Relaxed structures from a DFT study of these cases:
- C on O's site with added H near the interface of amorphous SiO2 on amorphous InGaZnO4
- C on O's site near the interface of amorphous SiO2 on amorphous InGaZnO4

They can include metastable forms and reference structures, such as a clean host or a free molecule. Learned potentials proposed many of the starting structures, and made any amorphous part.

A periodic cell (CGa20HIn20O149Si35Zn20, charge +5, net moment 2 μB), relaxed in r2SCAN:
246
Lattice="11 0 0 0 11 0 0 0 26.3236" pbc="T T T"
Si 9.375 10.097 0.14
Zn 0.583 5.62 0.344
O 7.702 9.982 0.348
O 6.711 1.792 0.38
O 4.625 10.21 0.407
O 4.619 3.625 0.546
O 1.685 7.329 0.51
Zn 8.752 2.128 0.607
O 1.935 2.337 0.633
O 9.918 0.532 0.693
O 1.852 10.24 0.695
In 5.473 5.67 0.803
O 9.672 5.82 0.85
Ga 6.284 0.097 0.86
O 10.131 8.957 1.031
O 6.779 7.339 1.29
In 0.874 0.823 1.659
Ga 0.944 8.624 1.747
Zn 2.897 3.723 1.75
In 8.93 7.41 1.802
O 1.121 4.696 2.053
O 9.121 3.073 2.212
Zn 4.335 9.639 2.444
O 4.333 5.576 2.54
O 6.049 10.927 2.685
Ga 10.704 3.696 2.8
O 2.531 8.609 2.796
O 6.073 3.047 3.05
O 10.904 7.442 2.995
O 3.289 0.187 3.105
O 0.465 10.283 3.169
O 0.583 2.092 3.43
Zn 6.501 7.49 3.365
O 3.296 3.039 3.534
Zn 3.515 7.081 3.467
O 8.21 8.523 3.527
In 4.805 1.516 3.567
Zn 7.873 2.737 3.634
Ga 5.368 4.591 3.721
Zn 0.833 5.888 3.791
O 4.963 8.437 3.945
O 6.916 5.697 3.953
Ga 2.143 10.08 4.041
Zn 7.441 10.312 3.961
O 8.479 0.943 4.281
O 10.45 4.599 4.385
In 10.53 0.576 4.712
Ga 2.106 2.308 4.705
In 9.929 8.205 4.708
O 2.459 6.195 4.839
O 1.699 0.573 5.35
O 4.797 4.667 5.464
O 2.595 9.053 5.572
O 4.551 1.767 5.66
O 7.215 3.186 5.652
In 7.528 5.404 5.898
O 0.158 6.944 5.906
Zn 4.633 8.761 5.883
O 10.237 9.832 5.902
O 7.098 10.261 5.952
Zn 10.633 3.653 6.058
O 1.789 3.498 6.156
Ga 3.1 4.92 6.183
Ga 1.881 7.471 6.305
In 7.957 1.31 6.409
O 10.083 1.816 6.392
O 8.628 7.306 6.394
Ga 5.489 3.3 6.585
O 5.9 7.511 6.714
Ga 7.332 8.667 6.839
O 9.244 4.703 7.134
Ga 4.55 0.771 7.212
In 2.024 10.487 7.205
Ga 10.093 6.355 7.285
O 2.867 6.323 7.389
O 4.308 9.983 7.495
O 6.096 1.625 7.698
O 6.512 4.804 7.709
Zn 10.505 9.404 7.749
O 3.959 3.811 7.762
O 1.365 8.553 7.925
O 2.931 1.182 8.061
Ga 2.356 2.916 8.287
Zn 10.393 1.609 8.398
Zn 5.535 6.579 8.388
O 0.406 10.964 8.51
O 8.421 2.054 8.561
Ga 7.898 3.912 8.645
O 0.539 3.218 8.74
C 7.82 9.009 8.745
O 0.166 6.177 8.751
O 9.069 8.907 9.046
In 2.168 6.984 9.313
Ga 6.645 1.487 9.512
O 4.248 7.7 9.451
Zn 4.726 4.087 9.672
Ga 10.737 4.621 9.669
O 7.039 9.288 9.708
In 4.628 9.647 9.762
O 8.887 4.873 9.893
O 6.537 3.291 10.01
O 5.089 0.608 10.127
O 3.079 3.007 10.128
Zn 0.955 9.856 10.176
O 6.281 6.283 10.339
O 3.471 5.564 10.468
O 2.791 10.18 10.832
O 10.37 10.621 10.928
O 1.317 8.047 10.982
O 7.571 0.728 11.077
In 3.142 1.188 11.05
Ga 7.897 5.915 11.137
O 0.533 5.03 11.283
Ga 4.722 6.761 11.261
In 8.736 9.479 11.284
Zn 2.351 4.256 11.438
O 9.749 2.631 11.453
H 6.796 0.375 11.555
O 8.967 7.325 11.671
Ga 10.605 1.085 12.023
O 1.306 1.783 12.028
In 7.774 2.787 11.968
O 4.78 8.536 12.006
In 0.193 6.937 12.354
O 5.706 2.646 12.564
O 7.561 4.789 12.559
Zn 10.624 3.941 12.655
In 2.729 8.995 12.793
O 4.525 5.783 13.003
O 7.624 9.476 13.02
O 3.593 1.143 13.137
O 2.416 4.231 13.389
O 2.18 6.934 13.374
O 9.886 0.11 13.482
O 5.962 0.159 13.611
Si 5.088 1.503 13.597
O 10.387 8.484 13.58
Ga 5.778 9.122 13.554
O 10.22 5.581 13.657
Zn 8.533 7.795 13.68
O 1.357 10.232 13.733
In 5.948 4.464 13.889
Si 3.089 5.664 13.864
Zn 7.908 0.179 14.13
In 1.895 2.148 14.052
O 8.194 2.141 14.063
O 10.828 2.706 14.127
Si 10.838 9.935 14.162
O 6.596 7.611 14.373
O 4.111 9.215 14.512
O 5.141 2.641 14.775
Si 9.46 2.588 15.02
Si 9.798 5.497 15.231
O 3.493 5.595 15.422
O 8.675 6.69 15.451
O 9.119 4.074 15.559
O 6.435 5.246 15.637
Si 7.012 6.718 15.69
O 10.386 10.008 15.725
O 2.265 2.084 15.984
O 0.102 5.725 16.117
Si 4.067 9.685 16.103
O 9.752 1.55 16.211
O 5.418 10.572 16.248
O 7.915 10.791 16.384
O 2.768 10.55 16.473
Si 9.538 0.01 16.677
O 4.457 3.684 16.992
Si 3.625 5.067 16.976
O 6.64 7.452 17.055
O 4.205 8.451 17.112
Si 2.498 1.018 17.159
Si 6.53 0.143 17.265
O 6.32 1.741 17.399
O 2.127 4.891 17.56
Si 0.63 5.508 17.632
O 4.482 6.065 17.918
Si 5.242 7.483 17.899
Si 4.99 2.51 17.968
O 1.222 0.96 18.132
O 3.804 1.408 18.052
O 9.902 10.771 18.208
O 0.658 6.986 18.279
O 10.615 4.55 18.452
O 6.51 10.449 18.719
Si 10.92 0.738 19.052
O 10.058 2.088 19.268
O 5.721 8.02 19.348
O 5.378 3.144 19.398
Si 10.344 3.598 19.738
Si 1.178 7.38 19.746
O 2.662 8.03 19.663
Si 5.879 9.545 19.92
O 3.134 4.123 20.346
O 4.359 9.937 20.328
O 0.351 0.08 20.447
O 0.194 8.452 20.448
O 0.668 3.508 20.649
Si 4.697 3.896 20.646
O 1.263 6.041 20.64
O 9.11 4.159 20.663
O 5.325 5.372 20.903
Si 3.366 8.798 20.91
Si 1.773 4.58 21.067
O 6.707 9.648 21.296
Si 0.652 9.754 21.308
O 2.208 9.574 21.728
O 4.094 7.658 21.836
O 4.868 2.999 21.985
Si 5.05 6.387 22.13
Si 8.784 3.944 22.227
O 7.444 3.095 22.485
O 6.499 6.95 22.559
O 6.041 0.807 22.727
O 1.965 4.617 22.669
O 10.85 9.845 22.692
Si 6.754 10.36 22.769
Si 6.041 2.397 22.91
O 10.079 3.27 22.92
O 8.929 8.059 22.951
O 8.338 10.65 22.997
O 8.59 5.375 23.087
Si 7.909 6.869 23.285
O 4.415 5.479 23.359
Si 9.447 9.553 23.368
Si 2.968 4.919 23.87
O 6.158 9.485 23.997
O 5.71 2.743 24.473
Si 10.572 3.221 24.455
O 0.74 2.111 24.642
O 2.96 3.542 24.768
O 2.429 6.172 24.78
O 7.665 6.878 24.919
O 10.952 4.702 25.042
O 9.691 9.675 24.965
O 2.944 8.964 25.087
O 3.022 0.777 25.172
Si 2.208 2.21 25.332
O 9.171 2.953 25.285
In 8.757 5.081 25.501
Si 2.869 7.44 25.682
In 6.316 8.372 25.669
Si 3.096 10.344 25.944
Si 5.909 3.083 26.023
O 4.456 7.208 26.129
O 6.887 4.404 26.213

A periodic cell (CGa20HIn20O149Si35Zn20, charge +7), relaxed in r2SCAN:
246
Lattice="11 0 0 0 11 0 0 0 26.3236" pbc="T T T"
Si 9.32 10.027 0.077
Zn 0.706 5.597 0.201
O 6.67 1.813 0.272
O 7.665 9.916 0.354
O 9.782 0.528 0.513
Zn 8.664 2.168 0.501
O 1.939 2.287 0.518
O 4.609 3.662 0.497
O 1.823 7.303 0.482
O 4.555 10.306 0.469
Ga 6.273 0.112 0.722
O 1.841 10.271 0.685
In 5.519 5.652 0.841
O 9.809 5.83 0.796
O 10.197 9.026 1.036
O 6.939 7.274 1.279
In 0.667 0.858 1.405
Ga 1.082 8.608 1.604
Zn 2.885 3.615 1.678
In 9.104 7.39 1.818
O 9.027 3.276 2.014
O 1.205 4.712 1.952
Zn 4.421 9.618 2.367
O 6.182 0.052 2.57
Ga 10.687 3.771 2.593
O 4.401 5.65 2.591
O 2.589 8.753 2.77
O 0.108 7.46 2.88
O 0.363 2.084 3.018
O 6.072 3.199 3.016
Zn 6.731 7.567 3.297
O 0.401 10.354 3.276
O 3.234 2.764 3.39
In 4.954 1.574 3.545
Zn 7.901 2.889 3.479
Zn 3.55 7.162 3.472
O 8.473 8.598 3.543
Zn 0.952 5.856 3.69
Zn 7.639 10.402 3.721
Ga 5.477 4.749 3.785
O 5.104 8.373 3.796
O 3.859 10.825 3.851
O 7.012 5.811 4.024
Ga 2.144 10.214 4.028
O 10.505 4.629 4.235
O 8.491 1.093 4.26
In 10.494 8.605 4.502
In 10.609 0.913 4.573
O 2.462 6.342 4.865
Ga 2.653 2.352 5.076
Zn 4.982 9.633 5.249
O 1.668 0.794 5.299
O 7.207 3.376 5.503
O 4.768 4.785 5.486
O 1.63 9.194 5.48
O 6.874 10.182 5.612
O 4.432 1.964 5.71
In 7.8 5.375 5.869
O 0.092 7.064 5.902
Zn 10.848 3.827 5.958
O 9.712 9.861 6.003
O 1.891 3.671 6.168
In 8.048 1.634 6.303
O 10.148 2.005 6.301
Ga 3.121 5.118 6.269
Ga 1.815 7.583 6.324
Ga 8.018 9.034 6.43
Ga 5.463 3.451 6.621
O 8.524 7.262 6.566
O 4.05 10.122 6.803
O 9.442 4.737 7.098
In 2.03 10.643 7.152
Ga 10.102 6.465 7.302
Ga 4.718 0.72 7.42
O 2.862 6.545 7.416
O 6.212 1.89 7.464
O 6.595 4.976 7.713
Zn 10.484 9.658 7.797
O 3.989 3.985 7.878
O 6.635 8.351 8.031
O 3.046 1.258 8.13
O 1.293 8.741 8.117
Zn 10.469 1.829 8.316
O 8.417 9.58 8.34
O 0.425 0.193 8.415
O 8.492 2.16 8.482
Ga 2.483 2.978 8.466
Zn 5.724 6.67 8.666
O 0.655 3.341 8.789
Ga 7.816 3.964 8.759
O 0.163 6.316 8.789
C 7.394 8.952 8.867
O 5.649 0.03 8.966
Ga 6.864 1.393 9.323
In 2.217 7.102 9.373
Ga 10.748 4.735 9.649
O 4.311 7.79 9.602
Zn 4.771 4.124 9.817
O 8.879 4.948 9.887
O 6.521 3.15 9.998
O 7.17 8.954 10.114
Zn 0.967 9.756 10.113
O 3.161 2.986 10.289
In 4.769 9.702 10.308
O 3.377 5.591 10.5
O 6.185 6.054 10.512
O 2.745 10.193 10.829
O 10.329 10.534 10.771
O 7.539 0.667 11.021
O 1.338 8.02 11.108
In 2.903 1.179 11.234
Ga 7.897 5.878 11.241
H 6.622 0.416 11.328
O 0.464 4.994 11.322
O 9.617 2.561 11.445
Ga 4.634 6.728 11.361
Zn 2.297 4.275 11.514
O 5.037 0.533 11.554
In 8.726 9.55 11.556
O 8.927 7.318 11.735
Ga 10.522 1.02 11.926
O 1.151 1.829 12.098
In 7.667 2.637 12.087
O 4.716 8.485 12.17
In 0.137 6.875 12.409
Zn 10.511 3.855 12.649
O 7.548 4.678 12.581
In 2.632 8.91 12.931
O 5.716 2.592 13.027
O 4.438 5.713 13.031
Si 5.019 1.109 13.113
O 7.535 9.431 13.231
O 9.774 10.982 13.318
O 3.447 1.271 13.36
O 2.337 4.201 13.472
O 2.102 6.878 13.463
O 10.342 8.435 13.615
O 10.124 5.514 13.67
O 1.278 10.239 13.718
Zn 8.485 7.736 13.791
Ga 5.705 9.033 13.784
In 5.927 4.483 13.905
Si 3.021 5.621 13.944
O 5.805 0.037 13.997
Si 10.762 9.918 14.14
O 8.157 2.033 14.158
In 1.776 2.183 14.224
O 10.731 2.667 14.168
Zn 7.752 0.133 14.358
O 6.513 7.422 14.399
O 4 9.068 14.645
Si 9.4 2.541 15.105
Si 9.76 5.434 15.263
O 3.506 5.585 15.468
O 8.625 6.621 15.516
O 9.059 4.031 15.62
O 6.423 5.095 15.703
O 10.305 10.038 15.687
Si 6.961 6.593 15.758
O 0.102 5.674 16.085
O 1.99 1.994 16.163
Si 3.967 9.533 16.247
O 9.697 1.519 16.303
O 7.869 10.722 16.444
O 5.389 10.275 16.452
O 2.713 10.472 16.552
Si 9.491 10.972 16.736
O 4.379 3.555 16.84
Si 3.617 4.976 17
O 6.547 7.371 17.076
O 4.036 8.246 17.2
Si 6.478 0.035 17.348
Si 2.409 0.921 17.27
O 6.225 1.633 17.322
O 2.111 4.847 17.562
Si 0.616 5.468 17.615
Si 4.924 2.447 17.902
O 4.517 5.893 17.986
Si 5.17 7.368 17.966
O 3.751 1.353 18.082
O 9.868 10.678 18.248
O 1.232 0.76 18.34
O 0.623 6.949 18.257
O 10.594 4.489 18.391
O 6.551 10.445 18.843
Si 10.851 0.647 19.142
O 10.023 2.029 19.242
O 5.34 3.169 19.281
O 5.696 7.975 19.37
Si 10.338 3.542 19.682
Si 1.129 7.345 19.733
O 2.622 7.975 19.666
Si 5.856 9.494 19.968
O 3.132 4.157 20.324
O 4.326 9.896 20.314
O 0.161 8.424 20.445
O 0.159 0.041 20.59
O 0.675 3.454 20.58
Si 4.699 3.894 20.566
O 9.103 4.123 20.588
O 1.185 5.999 20.616
O 5.36 5.355 20.854
Si 3.328 8.762 20.897
Si 1.744 4.553 21.026
O 6.638 9.563 21.374
Si 0.609 9.698 21.351
O 2.182 9.554 21.713
O 4.068 7.622 21.821
O 4.88 2.954 21.875
Si 8.781 3.891 22.145
Si 5.039 6.355 22.081
O 7.453 3.033 22.414
O 1.921 4.599 22.637
O 6.459 6.923 22.593
O 6.037 0.785 22.742
Si 6.034 2.382 22.836
O 10.089 3.229 22.829
O 8.898 7.996 22.814
O 10.878 9.716 22.783
Si 6.743 10.339 22.802
O 8.586 5.314 23.003
O 8.344 10.594 22.99
Si 7.92 6.793 23.198
O 4.405 5.419 23.285
Si 9.417 9.451 23.328
Si 2.967 4.881 23.801
O 6.153 9.543 24.098
O 5.68 2.799 24.384
Si 10.58 3.202 24.356
O 0.725 2.067 24.562
O 2.967 3.499 24.687
O 2.494 6.133 24.771
O 7.767 6.825 24.853
O 10.986 4.674 24.959
O 9.566 9.448 24.95
O 3.007 0.736 25.071
O 2.994 8.954 25.087
Si 2.204 2.176 25.22
O 9.178 2.966 25.199
In 8.808 5.069 25.486
Si 2.986 7.413 25.632
In 6.461 8.272 25.618
Si 5.88 3.126 25.928
Si 3.094 10.353 25.904
O 4.567 7.202 26.1
O 6.893 4.415 26.162

A periodic cell (CGa20HIn20O149Si35Zn20, charge +7), relaxed in r2SCAN:
246
Lattice="11 0 0 0 11 0 0 0 26.3236" pbc="T T T"
Si 9.29 10.053 0.064
Zn 0.664 5.633 0.21
O 6.629 1.848 0.323
O 7.627 9.948 0.308
O 9.74 0.553 0.524
Zn 8.623 2.192 0.521
O 1.927 2.338 0.522
O 4.572 3.709 0.534
O 1.765 7.341 0.491
O 4.498 10.334 0.473
Ga 6.221 0.13 0.701
O 1.786 10.306 0.691
O 9.765 5.843 0.842
In 5.461 5.703 0.867
O 10.133 9.043 1.048
O 6.888 7.317 1.297
In 0.633 0.914 1.37
Ga 1.01 8.636 1.616
Zn 2.844 3.655 1.711
In 9.051 7.409 1.857
O 8.98 3.288 2.047
O 1.159 4.756 1.969
Zn 4.368 9.63 2.381
O 6.115 0.049 2.549
Ga 10.632 3.823 2.603
O 4.32 5.672 2.611
O 2.518 8.781 2.776
O 0.04 7.515 2.926
O 0.349 2.138 2.984
O 6.029 3.195 3.058
Zn 6.65 7.593 3.323
O 0.314 10.38 3.318
O 3.205 2.777 3.408
Zn 7.851 2.878 3.501
Zn 3.46 7.183 3.521
In 4.91 1.563 3.565
O 8.415 8.599 3.584
Zn 0.878 5.902 3.684
Zn 7.587 10.416 3.674
Ga 5.402 4.752 3.783
O 5.013 8.375 3.826
O 3.797 10.823 3.885
O 6.955 5.812 4.009
Ga 2.07 10.206 4.046
O 8.458 1.091 4.263
O 10.452 4.665 4.26
In 10.587 1.009 4.542
In 10.42 8.679 4.558
O 2.34 6.384 4.907
Ga 2.619 2.342 5.09
O 1.628 0.786 5.282
Zn 4.881 9.672 5.283
O 4.726 4.798 5.493
O 1.549 9.162 5.501
O 6.775 10.169 5.482
O 7.132 3.344 5.59
O 4.391 1.965 5.726
In 7.688 5.398 5.868
Zn 10.788 3.903 6.009
O 10.849 7.154 6.029
O 1.851 3.661 6.166
Ga 3.055 5.121 6.213
O 9.59 9.842 6.168
In 8.026 1.58 6.32
O 10.121 2.067 6.269
Ga 1.615 7.563 6.449
Ga 7.898 9.083 6.399
Ga 5.413 3.399 6.617
O 8.181 7.293 6.801
O 4.026 10.133 6.911
O 9.306 4.788 7.145
In 1.946 10.625 7.136
O 6.166 1.704 7.499
O 2.562 6.358 7.459
Ga 9.867 6.566 7.464
Ga 4.577 0.742 7.561
O 6.57 4.956 7.713
O 4.006 3.967 7.873
Zn 10.425 9.579 7.97
O 2.878 1.31 8.063
O 7.228 9.653 8.108
O 1.363 8.739 8.169
Zn 10.46 1.833 8.303
O 0.355 0.176 8.379
O 8.481 2.128 8.419
Ga 2.424 3.046 8.409
O 0.61 3.404 8.72
Ga 7.925 3.968 8.658
Zn 5.687 6.382 8.704
O 0.04 6.408 8.854
O 4.437 7.748 9.029
C 7.788 9.157 9.146
O 9.034 8.827 9.171
Ga 6.766 1.43 9.346
In 2.369 7.073 9.405
O 5.146 0.405 9.475
Ga 10.775 4.784 9.663
Zn 4.814 4.016 9.836
O 6.596 3.229 9.875
O 8.916 4.846 9.938
In 4.907 9.407 10.093
Zn 1.169 9.732 10.145
O 3.168 3.003 10.218
O 7.12 9.008 10.226
O 3.579 5.617 10.588
O 6.308 6.111 10.595
O 7.668 0.591 10.812
O 3.01 10.113 10.848
O 10.557 10.456 10.856
In 3.24 1.147 11.087
O 1.51 7.979 11.12
H 6.947 0.198 11.332
O 0.59 4.958 11.303
Ga 7.964 5.723 11.334
O 9.707 2.492 11.422
Zn 2.402 4.224 11.536
In 9.073 9.256 11.575
Ga 4.85 6.47 11.688
O 9.065 7.105 11.809
Ga 10.675 0.991 11.929
O 1.365 1.714 11.972
In 7.704 2.534 11.971
O 5.632 2.055 12.056
O 4.848 8.331 12.069
In 0.351 6.784 12.458
Zn 10.59 3.807 12.606
O 7.52 4.509 12.653
In 2.792 8.925 12.905
O 3.589 0.909 13.156
O 4.637 5.488 13.244
O 7.76 9.3 13.175
Si 5.143 1.319 13.44
O 2.322 6.794 13.416
O 9.915 10.979 13.35
O 2.426 4.113 13.474
O 10.47 8.427 13.483
O 5.988 10.923 13.54
O 10.258 5.446 13.675
Ga 5.873 8.987 13.671
Zn 8.62 7.61 13.805
O 1.403 10.189 13.771
Si 3.138 5.497 14.016
In 1.94 1.983 14.071
O 8.203 1.98 14.069
O 10.845 2.552 14.051
Si 10.873 9.878 14.138
Zn 7.88 0.039 14.231
In 6.101 4.133 14.226
O 6.62 7.415 14.42
O 5.268 2.36 14.638
O 4.165 9.059 14.564
Si 9.506 2.445 14.982
Si 9.855 5.348 15.258
O 9.151 3.928 15.529
O 8.735 6.555 15.509
O 3.46 5.562 15.569
O 10.342 9.896 15.669
Si 7.061 6.613 15.793
O 6.514 5.137 15.859
O 2.15 2.002 16.022
O 0.179 5.597 16.1
Si 4.106 9.602 16.145
O 9.826 1.425 16.175
O 5.468 10.475 16.25
O 2.802 10.48 16.439
O 7.933 10.733 16.398
Si 9.562 10.91 16.68
O 4.427 3.627 17.016
Si 3.637 5.02 17.109
O 6.686 7.434 17.104
Si 2.507 0.933 17.161
O 4.237 8.391 17.18
Si 6.541 0.098 17.283
O 6.336 1.694 17.403
O 2.142 4.888 17.709
Si 0.637 5.476 17.656
O 3.83 1.32 18.025
Si 4.99 2.448 17.962
O 4.548 6.009 18.009
Si 5.289 7.435 17.964
O 1.28 0.807 18.186
O 0.59 6.981 18.242
O 9.942 10.673 18.201
O 10.584 4.519 18.419
O 6.527 10.417 18.743
Si 10.939 0.668 19.052
O 10.09 2.034 19.191
O 5.356 3.082 19.403
O 5.763 7.989 19.407
O 2.607 8.026 19.622
Si 10.339 3.542 19.687
Si 1.119 7.383 19.709
Si 5.871 9.531 19.942
O 3.133 4.169 20.346
O 4.335 9.91 20.292
O 0.152 8.451 20.441
O 0.295 0.073 20.494
O 0.661 3.49 20.612
Si 4.689 3.88 20.624
O 9.075 4.075 20.582
O 1.2 6.035 20.59
O 5.375 5.336 20.89
Si 3.331 8.778 20.865
Si 1.742 4.591 21.026
Si 0.63 9.735 21.316
O 6.656 9.664 21.344
O 2.19 9.545 21.717
O 4.063 7.625 21.777
O 4.815 2.986 21.973
Si 8.749 3.909 22.145
Si 5.043 6.378 22.076
O 7.41 3.075 22.444
O 1.913 4.664 22.639
O 6.458 6.974 22.578
O 10.846 9.818 22.719
O 6.008 0.821 22.798
O 8.902 8.041 22.825
Si 6.719 10.378 22.806
Si 6.001 2.417 22.89
O 10.048 3.25 22.851
O 8.574 5.353 22.971
O 8.313 10.634 23.038
Si 7.92 6.832 23.183
O 4.4 5.483 23.313
Si 9.417 9.505 23.32
Si 2.96 4.927 23.805
O 6.106 9.544 24.069
O 5.667 2.836 24.44
Si 10.539 3.244 24.374
O 0.692 2.119 24.588
O 2.954 3.536 24.682
O 2.465 6.158 24.795
O 7.751 6.853 24.844
O 9.613 9.499 24.942
O 10.935 4.724 24.969
O 2.961 0.769 25.076
O 2.936 8.987 25.092
Si 2.183 2.223 25.221
O 9.144 3.007 25.231
In 8.767 5.107 25.512
Si 2.937 7.45 25.646
In 6.422 8.289 25.598
Si 3.041 10.386 25.907
Si 5.851 3.17 25.981
O 4.519 7.251 26.122
O 6.86 4.46 26.218

A periodic cell (CGa20HIn20O149Si35Zn20, charge +6, net moment 1 μB), relaxed in r2SCAN:
246
Lattice="11 0 0 0 11 0 0 0 26.3236" pbc="T T T"
Si 9.374 10.092 0.133
Zn 0.602 5.62 0.313
O 6.707 1.791 0.381
O 7.703 9.972 0.356
O 4.625 10.21 0.422
O 4.624 3.63 0.548
O 1.704 7.327 0.519
Zn 8.745 2.127 0.592
O 1.928 2.325 0.621
O 9.91 0.53 0.69
O 1.855 10.236 0.699
Ga 6.287 0.093 0.85
In 5.489 5.667 0.792
O 9.688 5.809 0.852
O 10.143 8.963 1.029
O 6.8 7.332 1.297
In 0.856 0.823 1.634
Zn 2.903 3.699 1.722
Ga 0.963 8.629 1.733
In 8.947 7.412 1.787
O 1.147 4.701 2.03
O 9.138 3.06 2.201
Zn 4.351 9.65 2.446
O 4.386 5.613 2.55
O 6.068 10.942 2.683
Ga 10.717 3.713 2.764
O 2.542 8.623 2.8
O 10.916 7.457 2.987
O 3.317 0.194 3.117
O 6.095 3.067 3.051
O 0.474 10.295 3.171
O 0.594 2.103 3.405
Zn 6.514 7.495 3.355
O 3.312 3.045 3.517
Zn 3.535 7.099 3.459
O 8.225 8.534 3.52
In 4.825 1.535 3.553
Zn 7.891 2.739 3.622
Ga 5.396 4.61 3.727
Zn 0.86 5.902 3.755
O 6.944 5.712 3.972
O 4.987 8.454 3.951
Ga 2.158 10.096 4.037
Zn 7.447 10.322 3.963
O 8.489 0.952 4.288
O 10.463 4.628 4.341
In 10.548 0.587 4.686
Ga 2.106 2.318 4.675
In 9.945 8.229 4.692
O 2.472 6.216 4.826
O 1.719 0.585 5.342
O 4.804 4.676 5.462
O 2.608 9.067 5.57
O 4.613 1.771 5.653
O 7.224 3.196 5.653
In 7.555 5.41 5.904
O 0.168 6.971 5.883
Zn 4.635 8.759 5.888
O 10.243 9.853 5.897
Zn 10.665 3.692 6.01
O 7.123 10.28 5.957
O 1.803 3.518 6.112
Ga 3.102 4.932 6.166
O 10.135 1.849 6.33
Ga 1.888 7.486 6.293
In 7.994 1.341 6.412
O 8.639 7.333 6.387
Ga 5.501 3.314 6.581
O 5.909 7.518 6.716
Ga 7.336 8.683 6.84
O 9.28 4.732 7.088
Ga 4.577 0.758 7.186
In 2.041 10.497 7.209
Ga 10.107 6.379 7.257
O 2.848 6.324 7.382
O 4.315 9.981 7.497
O 6.122 1.597 7.717
O 6.535 4.808 7.7
Zn 10.507 9.441 7.748
O 3.982 3.827 7.766
O 1.359 8.57 7.906
O 2.959 1.198 8.028
Zn 10.469 1.666 8.313
Ga 2.403 2.925 8.316
Zn 5.545 6.593 8.392
O 8.511 2.112 8.46
O 0.42 10.992 8.512
Ga 7.896 3.889 8.642
O 0.589 3.264 8.723
O 0.148 6.212 8.741
C 7.812 9.009 8.747
O 9.067 8.965 9.044
In 2.153 7.005 9.305
O 4.237 7.694 9.445
Ga 6.516 1.472 9.543
Ga 10.734 4.649 9.643
Zn 4.734 4.122 9.694
O 7.017 9.214 9.715
In 4.623 9.621 9.83
O 8.883 4.867 9.872
O 6.53 3.275 9.991
O 3.109 2.995 10.144
O 5.044 0.579 10.182
Zn 0.916 9.874 10.214
O 6.237 6.22 10.335
H 8.638 0.972 10.366
O 3.431 5.568 10.462
O 7.778 0.747 10.768
O 2.761 10.169 10.849
O 1.272 8.042 10.961
O 10.331 10.651 10.951
In 3.132 1.177 11.09
Ga 7.874 5.881 11.134
O 0.51 5.017 11.271
Ga 4.694 6.742 11.274
In 8.693 9.473 11.303
Zn 2.325 4.243 11.432
O 9.724 2.583 11.472
O 8.928 7.306 11.661
O 1.311 1.799 12.039
In 7.745 2.724 11.994
O 4.761 8.526 12.005
Ga 10.627 1.076 12.116
In 0.175 6.925 12.349
O 5.704 2.562 12.536
O 7.536 4.742 12.54
Zn 10.586 3.93 12.643
In 2.718 8.993 12.826
O 4.513 5.757 12.991
O 7.604 9.466 13.033
O 3.58 1.099 13.162
O 2.397 4.23 13.384
O 2.175 6.926 13.355
O 9.853 0.074 13.513
Si 5.079 1.467 13.618
O 10.207 5.562 13.649
O 10.362 8.454 13.581
Ga 5.763 9.122 13.573
O 5.936 0.124 13.73
Zn 8.504 7.773 13.678
O 1.319 10.216 13.724
In 5.929 4.424 13.888
Si 3.079 5.657 13.861
O 8.175 2.115 14.073
In 1.91 2.173 14.07
O 10.809 2.653 14.092
Zn 7.876 0.15 14.175
Si 10.81 9.899 14.184
O 6.57 7.587 14.362
O 4.09 9.188 14.529
O 5.082 2.645 14.761
Si 9.454 2.558 15.018
Si 9.788 5.483 15.228
O 3.487 5.585 15.416
O 8.653 6.666 15.441
O 9.13 4.048 15.55
O 6.425 5.219 15.626
Si 6.989 6.695 15.682
O 10.373 9.966 15.747
O 2.241 2.08 16.003
O 0.091 5.724 16.11
Si 4.046 9.656 16.126
O 9.755 1.518 16.204
O 5.407 10.514 16.302
O 7.907 10.772 16.396
O 2.755 10.542 16.474
Si 9.531 10.984 16.692
O 4.455 3.669 16.979
Si 3.615 5.052 16.972
O 6.61 7.436 17.041
O 4.158 8.408 17.121
Si 2.485 1.004 17.171
Si 6.525 0.117 17.29
O 6.307 1.717 17.4
O 2.115 4.876 17.544
Si 0.622 5.505 17.627
O 4.476 6.035 17.925
Si 5.222 7.462 17.904
Si 4.982 2.495 17.966
O 1.209 0.948 18.14
O 3.792 1.4 18.056
O 9.891 10.761 18.224
O 0.661 6.98 18.275
O 10.605 4.546 18.443
O 6.529 10.443 18.751
Si 10.907 0.735 19.064
O 10.047 2.087 19.267
O 5.714 8.008 19.343
O 5.362 3.149 19.389
Si 10.338 3.598 19.733
Si 1.169 7.378 19.746
O 2.659 8.016 19.669
Si 5.877 9.528 19.931
O 4.356 9.926 20.327
O 3.13 4.147 20.352
O 0.189 8.46 20.438
O 0.345 0.088 20.46
O 0.665 3.507 20.642
Si 4.691 3.902 20.644
O 1.237 6.044 20.65
O 9.105 4.162 20.659
O 5.336 5.371 20.909
Si 3.361 8.791 20.913
Si 1.761 4.586 21.07
O 6.693 9.619 21.316
Si 0.649 9.754 21.308
O 2.205 9.569 21.73
O 4.091 7.653 21.842
O 4.861 2.997 21.979
Si 5.047 6.383 22.134
Si 8.779 3.939 22.22
O 7.438 3.094 22.483
O 6.489 6.949 22.587
O 6.036 0.805 22.718
O 1.951 4.616 22.675
O 10.849 9.838 22.694
Si 6.747 10.358 22.773
Si 6.035 2.394 22.901
O 10.075 3.262 22.91
O 8.925 8.053 22.948
O 8.332 10.645 22.999
O 8.589 5.368 23.093
Si 7.911 6.862 23.285
O 4.408 5.472 23.36
Si 9.443 9.549 23.361
Si 2.964 4.909 23.868
O 6.147 9.508 24.021
Si 10.572 3.21 24.44
O 5.704 2.738 24.469
O 0.736 2.097 24.632
O 2.959 3.529 24.765
O 2.436 6.153 24.803
O 7.68 6.875 24.927
O 10.954 4.691 25.033
O 9.684 9.666 24.962
O 2.953 8.957 25.092
O 3.024 0.767 25.171
Si 2.205 2.197 25.316
O 9.171 2.947 25.276
In 8.769 5.075 25.493
Si 2.885 7.433 25.684
In 6.331 8.363 25.659
Si 3.101 10.338 25.945
Si 5.909 3.081 26.014
O 4.474 7.209 26.131
O 6.894 4.397 26.21
